DFT results

MnFeNi2B4 in Pmm2 by r²SCAN -> mean linear thermal expansion at 300 K in the full quasi-harmonic approximation by r2SCAN 8.4 10⁻⁶/K, share of the positive part of the expansion at 300 K that modes with a negative Grüneisen parameter cancel, by r2SCAN 0.00 %